Calculated properties

Calculations on the V-Pd-Bi compound VPd6Bi (P4/mmm) with r²SCAN+SOC yield a magnetic anisotropy energy density of 1.73 MJ/m³ and an anisotropy energy E_ani of 1.4 meV per magnetic atom.

With r²SCAN+SOC, we obtain for V4GaSiN2 (P-6m2) a magnetic anisotropy energy density of 0.015 MJ/m³ and an anisotropy energy E_ani of 0.0022 meV per magnetic atom.

With r²SCAN+SOC, we obtain for the Fe-Al compound FeAl5 (I4/mcm) a magnetic anisotropy energy density of 0.024 MJ/m³ and an anisotropy energy E_ani of 0.014 meV per magnetic atom.

Calculations on Hf2CrZn (P4/mmm) with r²SCAN+SOC yield a magnetic anisotropy energy density of 4.91 MJ/m³, an anisotropy energy E_ani of 2.2 meV per magnetic atom, an anisotropy field Ba of 49 T, a magnetic hardness parameter of 9.80 and a theoretical maximum energy product of 13 kJ/m³.